Relaxed structures from a DFT study of N on Si's site at the Si core of the 30° Shockley partial in SiC (F-43m)

They can include metastable forms and reference structures, such as a clean host or a free molecule. Learned potentials proposed many of the starting structures, and made any amorphous part.

The defect in the dipole's cell (C288NSi287, charge +2, net moment 1 μB), relaxed in r2SCAN:
576
Lattice="16.4965 -15.1155 0.7512 15.6266 15.1155 -0.6638 0 0 12.3218" pbc="T T T"
C 9.606 7.231 -0.273
Si 20.336 5.352 -0.164
C 20.322 7.225 -0.171
Si 11.401 7.855 -0.192
Si 22.093 7.854 -0.227
C 11.418 9.759 -0.175
C 16.856 2.198 -0.05
Si 13.271 2.825 -0.089
Si 18.612 2.835 -0.075
C 13.222 4.712 -0.142
C 18.573 4.715 -0.121
Si 15.001 5.339 -0.121
C 14.985 7.226 -0.133
Si 16.765 7.852 -0.129
C 16.769 9.738 -0.106
Si 13.217 10.373 -0.113
Si 18.547 10.362 -0.124
C 18.565 12.247 -0.074
Si 11.669 0.299 0.043
Si 16.944 0.314 0.039
C 13.256 12.268 -0.046
Si 15.06 12.899 -0.024
C 9.975 -0.365 0.117
C 15.185 -0.319 0.055
C 13.506 -2.837 0.168
Si 9.99 -2.254 0.23
Si 20.65 -2.183 0.19
C 22.521 -5.327 0.32
C 24.307 -2.755 0.333
Si 8.255 -4.819 0.366
Si 24.31 -4.688 0.39
C 8.274 -2.999 0.36
C 6.465 -5.4 0.453
Si 4.705 -2.237 0.546
Si 26.092 -2.143 0.66
C 4.73 -0.34 0.657
Si 3.043 0.318 0.741
C 31.655 -0.319 0.836
Si 29.904 0.326 0.891
C 3.232 2.21 0.912
C 26.1 -0.178 1.029
Si 5.057 2.819 0.974
Si 26.515 2.85 1.149
C 5.097 4.714 1.059
C 26.523 4.726 1.173
Si 6.903 5.316 1.19
Si 8.707 7.869 1.241
C 7.366 -0.504 1.259
C 8.784 2.144 1.318
C 24.745 2.122 1.303
C 10.524 4.702 1.329
Si 22.994 5.377 1.288
C 22.988 7.241 1.294
Si 10.564 2.808 1.385
Si 21.257 2.859 1.406
C 15.903 4.712 1.428
C 21.235 4.731 1.367
Si 12.311 5.335 1.381
Si 17.674 5.343 1.418
C 12.301 7.23 1.362
C 17.657 7.224 1.407
Si 14.09 7.853 1.403
Si 19.43 7.853 1.379
C 14.101 9.746 1.427
C 19.429 9.73 1.398
Si 15.89 10.37 1.444
C 23.335 -0.161 1.535
C 14.182 2.196 1.476
C 19.517 2.207 1.471
Si 15.949 2.828 1.477
C 15.926 12.262 1.503
Si 17.716 12.894 1.493
C 12.529 -0.326 1.622
C 17.864 -0.315 1.592
Si 9 0.267 1.572
Si 14.284 0.311 1.587
Si 19.613 0.328 1.563
N 24.741 0.574 1.617
C 14.391 -12.898 1.688
Si 16.185 -12.268 1.668
C 16.23 -10.379 1.73
Si 18.021 -9.75 1.742
Si 16.224 -4.718 1.741
C 16.183 -2.832 1.692
Si 12.612 -2.21 1.708
Si 17.951 -2.201 1.69
Si 12.685 -9.75 1.78
C 12.685 -7.869 1.797
C 18.037 -7.856 1.766
Si 14.465 -7.234 1.766
Si 19.827 -7.23 1.802
C 14.449 -5.35 1.754
C 19.829 -5.326 1.784
Si 10.89 -4.736 1.816
Si 21.619 -4.691 1.833
C 10.858 -2.856 1.782
C 21.605 -2.766 1.771
Si 7.359 -2.306 1.84
Si 23.402 -2.113 1.809
C 23.415 -7.884 1.92
Si 9.138 -7.251 1.896
C 9.127 -5.386 1.908
C 25.219 -5.326 1.962
Si 5.576 -4.767 2.008
C 5.588 -2.896 2.036
Si 27.021 -4.719 2.1
Si 5.794 0.272 2.113
C 27.051 -2.808 2.166
Si 28.875 -2.212 2.25
C 2.177 -0.326 2.272
Si 0.432 0.318 2.32
C 28.985 -0.315 2.396
Si 27.262 0.353 2.493
C 5.986 2.152 2.505
C 27.385 2.23 2.654
Si 25.663 5.382 2.73
Si 7.815 2.742 2.781
Si 23.873 2.926 2.815
C 7.812 4.663 2.767
C 23.888 4.769 2.804
Si 9.605 5.318 2.841
C 9.606 7.23 2.807
C 13.218 4.709 2.939
Si 20.337 5.356 2.916
C 14.985 7.227 2.947
C 20.324 7.231 2.909
Si 11.4 7.856 2.887
Si 22.095 7.863 2.851
C 11.415 9.761 2.903
Si 22.246 0.38 3.047
C 11.483 2.183 2.969
C 16.859 2.199 3.029
C 22.151 2.245 2.953
Si 13.264 2.82 2.993
Si 18.614 2.837 3.005
C 18.574 4.717 2.959
Si 14.999 5.338 2.96
Si 16.766 7.854 2.952
C 16.774 9.742 2.974
Si 13.214 10.373 2.967
Si 18.556 10.368 2.956
C 13.25 12.269 3.034
C 18.596 12.259 3.005
C 15.202 -0.319 3.133
C 20.529 -0.301 3.121
Si 11.586 0.301 3.135
Si 16.953 0.315 3.116
Si 15.053 12.898 3.057
C 17.053 -12.903 3.197
Si 18.855 -12.274 3.211
C 13.517 -2.84 3.247
Si 15.278 -2.204 3.219
C 9.792 -0.345 3.217
Si 13.537 -12.256 3.251
C 13.566 -10.374 3.303
C 18.904 -10.382 3.283
Si 20.702 -9.763 3.339
Si 15.35 -9.744 3.28
C 15.357 -7.858 3.302
Si 11.804 -7.236 3.349
Si 17.14 -7.23 3.303
C 11.789 -5.361 3.341
C 17.129 -5.341 3.289
Si 13.556 -4.722 3.295
Si 18.91 -4.714 3.307
C 18.874 -2.823 3.253
Si 9.945 -2.221 3.314
Si 20.646 -2.186 3.271
C 10.033 -7.875 3.408
C 20.723 -7.862 3.356
Si 22.517 -7.241 3.432
C 22.527 -5.323 3.4
C 24.346 -2.75 3.418
C 6.458 -5.381 3.533
Si 8.219 -4.738 3.452
Si 24.321 -4.688 3.469
C 8.181 -2.822 3.452
Si 4.766 -2.245 3.623
Si 26.177 -2.196 3.718
C 4.94 -0.351 3.714
Si 3.14 0.303 3.804
C 31.637 -0.321 3.92
C 26.372 -0.312 3.999
Si 29.895 0.324 3.971
Si 24.783 0.523 4.008
C 3.256 2.197 3.986
Si 5.071 2.808 4.047
C 5.102 4.708 4.131
Si 26.549 2.914 4.21
C 24.785 2.309 4.313
C 26.549 4.77 4.25
Si 6.905 5.315 4.267
Si 8.707 7.867 4.321
C 8.75 2.125 4.417
C 10.516 4.693 4.412
C 21.234 4.734 4.45
Si 22.993 5.382 4.369
C 12.299 7.227 4.442
C 22.989 7.243 4.371
Si 10.551 2.794 4.473
Si 21.253 2.864 4.493
C 15.903 4.712 4.509
Si 12.308 5.33 4.462
Si 17.674 5.343 4.499
C 17.656 7.224 4.488
Si 14.089 7.852 4.483
Si 19.429 7.852 4.461
C 14.101 9.745 4.506
C 19.427 9.728 4.483
Si 15.89 10.37 4.523
C 23.231 -0.262 4.6
Si 14.287 0.31 4.648
Si 19.607 0.33 4.649
C 14.184 2.196 4.553
C 19.514 2.209 4.553
Si 15.95 2.828 4.556
C 15.927 12.262 4.578
Si 17.719 12.895 4.566
C 12.537 -0.328 4.669
C 17.86 -0.315 4.674
C 14.391 -12.9 4.77
Si 16.182 -12.267 4.75
C 16.228 -10.378 4.81
Si 18.018 -9.75 4.823
C 18.034 -7.858 4.846
Si 14.47 -7.227 4.848
C 14.451 -5.345 4.836
Si 16.225 -4.717 4.822
C 10.859 -2.859 4.836
C 16.182 -2.831 4.774
C 21.586 -2.803 4.849
Si 12.613 -2.212 4.775
Si 17.95 -2.201 4.771
Si 8.928 0.26 4.824
Si 12.699 -9.728 4.86
C 12.694 -7.854 4.88
Si 19.823 -7.235 4.883
C 19.821 -5.338 4.864
Si 10.892 -4.738 4.883
Si 21.608 -4.708 4.913
Si 23.372 -2.158 4.879
C 23.415 -7.886 4.998
Si 9.139 -7.25 4.956
C 9.128 -5.388 4.954
C 25.219 -5.33 5.045
Si 5.573 -4.771 5.1
C 5.576 -2.905 5.149
Si 7.336 -2.299 5.102
Si 27.023 -4.731 5.19
C 27.059 -2.829 5.267
Si 28.876 -2.213 5.34
C 2.191 -0.324 5.318
Si 0.441 0.317 5.377
Si 5.716 0.288 5.367
C 28.987 -0.314 5.498
Si 27.255 0.352 5.572
C 5.952 2.176 5.604
C 7.338 -0.492 5.681
C 27.373 2.235 5.722
C 7.805 4.671 5.849
Si 25.663 5.395 5.81
Si 7.795 2.756 5.872
Si 23.887 2.906 5.884
C 23.891 4.764 5.886
Si 9.603 5.319 5.923
C 9.606 7.229 5.888
Si 22.094 7.855 5.932
C 11.5 2.185 6.047
C 22.163 2.231 6.021
C 13.221 4.713 6.02
C 18.573 4.715 6.04
Si 15.001 5.34 6.041
Si 20.336 5.354 5.998
C 14.984 7.227 6.028
C 20.322 7.226 5.99
Si 11.401 7.852 5.97
Si 16.764 7.853 6.033
C 11.419 9.752 5.988
Si 13.217 10.37 6.049
Si 18.546 10.362 6.038
Si 22.263 0.364 6.115
C 16.856 2.198 6.111
Si 13.271 2.826 6.072
Si 18.612 2.835 6.087
C 16.768 9.739 6.056
C 18.564 12.247 6.089
C 13.259 12.266 6.117
Si 15.063 12.898 6.138
C 15.185 -0.318 6.214
C 20.53 -0.304 6.198
Si 11.669 0.3 6.204
Si 16.943 0.314 6.197
C 17.057 -12.904 6.273
Si 13.534 -12.257 6.33
Si 18.859 -12.277 6.286
C 13.507 -2.835 6.328
C 18.868 -2.827 6.332
Si 15.271 -2.203 6.3
Si 20.64 -2.194 6.347
C 9.975 -0.364 6.277
C 13.568 -10.374 6.383
C 18.905 -10.385 6.358
Si 20.703 -9.77 6.416
Si 15.351 -9.745 6.361
C 15.358 -7.859 6.383
C 20.722 -7.869 6.435
Si 11.802 -7.227 6.43
Si 17.14 -7.232 6.383
C 11.78 -5.35 6.423
C 17.127 -5.344 6.37
Si 13.551 -4.718 6.375
Si 18.907 -4.718 6.387
Si 9.99 -2.253 6.391
C 10.026 -7.854 6.49
Si 22.515 -7.248 6.512
C 22.521 -5.333 6.481
Si 8.255 -4.817 6.527
Si 24.313 -4.694 6.549
C 8.275 -2.998 6.521
C 24.322 -2.759 6.497
C 6.466 -5.399 6.612
Si 4.704 -2.238 6.709
Si 26.15 -2.193 6.797
C 4.728 -0.34 6.82
Si 3.04 0.317 6.904
C 31.666 -0.321 6.999
Si 29.919 0.322 7.047
C 26.305 -0.29 7.075
C 3.231 2.208 7.074
Si 5.056 2.817 7.136
C 5.095 4.712 7.22
Si 26.539 2.91 7.289
C 26.548 4.769 7.327
C 7.366 -0.505 7.422
C 24.764 2.334 7.416
Si 6.902 5.314 7.352
Si 22.996 5.384 7.448
Si 8.706 7.865 7.402
C 8.784 2.143 7.479
Si 10.564 2.808 7.547
C 10.523 4.702 7.49
C 21.238 4.729 7.528
Si 12.311 5.335 7.543
C 12.3 7.23 7.526
C 22.989 7.245 7.455
Si 19.431 7.852 7.542
Si 24.755 0.526 7.604
C 14.183 2.196 7.637
C 19.518 2.205 7.631
Si 15.95 2.827 7.639
Si 21.261 2.855 7.568
C 15.904 4.712 7.59
Si 17.675 5.342 7.58
C 17.658 7.224 7.569
Si 14.089 7.853 7.566
C 14.099 9.747 7.591
C 19.43 9.73 7.56
Si 15.889 10.371 7.607
C 23.133 -0.3 7.698
Si 9 0.267 7.733
Si 14.286 0.311 7.748
Si 19.605 0.324 7.724
C 15.924 12.262 7.668
Si 17.715 12.894 7.657
C 14.394 -12.901 7.849
Si 16.186 -12.27 7.83
Si 17.947 -2.204 7.85
C 12.531 -0.325 7.783
C 17.858 -0.317 7.752
C 16.229 -10.381 7.891
Si 18.019 -9.755 7.903
Si 12.698 -9.729 7.938
C 18.033 -7.863 7.927
Si 14.469 -7.227 7.926
C 14.45 -5.345 7.914
C 19.814 -5.345 7.945
Si 16.224 -4.718 7.901
C 10.859 -2.853 7.942
C 16.18 -2.832 7.852
C 21.567 -2.819 7.93
Si 12.614 -2.209 7.869
C 12.693 -7.854 7.957
Si 19.821 -7.241 7.963
Si 10.891 -4.733 7.977
Si 21.599 -4.718 7.993
Si 7.359 -2.307 8.002
Si 23.344 -2.179 7.961
C 23.413 -7.887 8.081
Si 9.139 -7.246 8.057
C 9.127 -5.382 8.07
C 25.217 -5.332 8.125
Si 5.577 -4.769 8.17
C 5.589 -2.898 8.198
Si 27.021 -4.732 8.268
C 27.056 -2.83 8.339
Si 5.793 0.271 8.275
Si 28.877 -2.218 8.417
C 2.174 -0.326 8.438
Si 0.427 0.316 8.487
C 29.008 -0.32 8.566
Si 27.296 0.345 8.642
C 5.985 2.151 8.666
C 27.377 2.232 8.799
Si 7.815 2.741 8.943
C 7.811 4.663 8.928
Si 25.666 5.391 8.89
Si 23.876 2.945 8.981
C 23.885 4.785 8.977
Si 9.604 5.317 9.003
C 9.605 7.23 8.97
Si 22.098 7.858 9.017
C 11.483 2.183 9.13
C 22.16 2.229 9.107
C 13.218 4.709 9.101
C 18.577 4.715 9.12
Si 15 5.337 9.121
Si 20.341 5.354 9.078
C 14.985 7.226 9.108
C 20.326 7.228 9.071
Si 11.399 7.857 9.053
Si 16.766 7.853 9.113
C 16.774 9.742 9.135
C 11.411 9.763 9.074
Si 13.211 10.374 9.134
Si 18.557 10.367 9.117
Si 22.216 0.35 9.22
C 16.861 2.198 9.191
Si 13.265 2.82 9.155
Si 18.617 2.834 9.167
C 13.243 12.271 9.206
C 18.596 12.258 9.167
Si 15.048 12.898 9.224
C 15.204 -0.319 9.296
C 20.502 -0.312 9.293
Si 11.587 0.301 9.297
Si 16.956 0.314 9.281
C 17.05 -12.905 9.361
Si 13.536 -12.256 9.409
Si 18.853 -12.276 9.373
C 18.902 -10.385 9.445
Si 15.351 -9.745 9.441
C 13.518 -2.839 9.409
C 18.861 -2.831 9.414
Si 15.278 -2.205 9.381
Si 20.631 -2.201 9.431
C 9.792 -0.345 9.378
C 13.567 -10.373 9.463
Si 20.7 -9.766 9.501
C 15.356 -7.859 9.463
C 20.72 -7.867 9.517
Si 11.806 -7.232 9.51
Si 17.138 -7.233 9.464
C 11.789 -5.358 9.502
C 17.124 -5.345 9.451
Si 13.557 -4.721 9.456
Si 18.903 -4.721 9.468
Si 9.946 -2.221 9.476
C 10.035 -7.868 9.57
Si 22.514 -7.246 9.594
C 22.52 -5.333 9.561
Si 8.22 -4.739 9.615
Si 24.312 -4.694 9.629
C 8.181 -2.822 9.614
C 24.323 -2.758 9.575
C 6.46 -5.384 9.696
Si 4.766 -2.246 9.784
Si 26.158 -2.201 9.873
C 4.94 -0.352 9.875
Si 3.139 0.302 9.967
C 26.359 -0.31 10.15
C 31.625 -0.321 10.094
Si 29.879 0.324 10.147
C 3.255 2.197 10.148
Si 24.747 0.521 10.238
Si 5.071 2.807 10.209
C 5.102 4.708 10.293
Si 26.542 2.913 10.37
C 26.548 4.768 10.409
Si 6.904 5.315 10.429
C 24.779 2.318 10.493
Si 22.999 5.368 10.546
C 22.991 7.234 10.543
Si 8.706 7.869 10.483
C 8.75 2.125 10.579
Si 10.551 2.794 10.634
C 10.516 4.693 10.573
C 21.237 4.728 10.612
Si 12.308 5.33 10.623
C 12.299 7.226 10.604
C 17.657 7.223 10.649
Si 14.089 7.851 10.644
Si 19.43 7.851 10.622
C 19.427 9.727 10.643
C 14.185 2.195 10.714
C 19.518 2.206 10.715
Si 15.951 2.827 10.717
Si 21.26 2.857 10.652
C 15.904 4.711 10.669
Si 17.675 5.342 10.659
C 14.101 9.744 10.668
Si 15.891 10.369 10.684
C 15.927 12.261 10.741
Si 17.718 12.895 10.727
C 12.537 -0.328 10.831
C 17.864 -0.316 10.845
C 23.199 -0.278 10.779
Si 14.288 0.31 10.81
Si 19.614 0.325 10.823
C 14.382 -12.901 10.934
Si 16.178 -12.268 10.913
C 16.182 -2.831 10.937
Si 12.613 -2.213 10.937
Si 17.95 -2.202 10.935
C 16.225 -10.38 10.973
Si 18.016 -9.751 10.985
Si 12.697 -9.73 11.02
C 12.693 -7.855 11.04
C 18.032 -7.86 11.008
Si 14.469 -7.228 11.009
Si 19.821 -7.237 11.044
C 14.451 -5.346 10.998
C 19.817 -5.341 11.025
Si 10.891 -4.739 11.045
Si 16.225 -4.717 10.984
C 10.859 -2.861 10.998
C 21.575 -2.811 11.009
Si 23.355 -2.162 11.04
Si 8.929 0.259 10.985
Si 9.14 -7.255 11.121
C 9.128 -5.391 11.117
Si 21.602 -4.711 11.073
C 23.414 -7.885 11.161
C 25.213 -5.326 11.208
Si 5.574 -4.773 11.262
C 5.576 -2.906 11.31
Si 7.337 -2.3 11.263
Si 27.012 -4.718 11.359
C 27.032 -2.797 11.444
Si 28.855 -2.207 11.51
C 2.188 -0.323 11.481
Si 0.438 0.317 11.542
Si 5.718 0.288 11.528
C 28.929 -0.308 11.686
C 7.338 -0.493 11.843
Si 27.174 0.379 11.767
C 5.953 2.176 11.765
C 27.36 2.242 11.888
Si 7.796 2.757 12.033
C 7.806 4.672 12.01
Si 25.66 5.376 11.976
Si 23.894 2.845 12.077
C 23.899 4.724 12.074
Si 9.603 5.32 12.084
C 11.5 2.185 12.208
C 22.157 2.231 12.184
Si 22.312 0.374 12.303
C 17.056 -12.904 12.434
Si 18.858 -12.276 12.447
C 20.564 -0.299 12.383
Si 13.527 -12.258 12.494
C 13.562 -10.377 12.545
C 18.905 -10.384 12.519
Si 15.348 -9.746 12.523
C 15.357 -7.86 12.544
Si 17.14 -7.231 12.545
C 17.13 -5.342 12.532
Si 13.55 -4.721 12.537
Si 18.911 -4.713 12.549
C 18.876 -2.823 12.496
Si 15.271 -2.204 12.462
Si 20.703 -9.768 12.577
C 20.722 -7.866 12.597
Si 11.799 -7.235 12.592
C 11.779 -5.356 12.584
C 10.025 -7.869 12.653
Si 22.515 -7.244 12.674
